amorphous InGaZnO4 (cooled at 3 K/ps), Ga atom (bonded to 5 O at 1.89 to 2.04 Å), defect-free, quenched sample 3
functional: r2SCAN with semicore states
remark: such values missed their lab check; a learned potential made the glass; the sign means little, as η is near 1
⁷¹Ga quadrupole coupling C_Q (eQV_zz/h): -8.8 MHz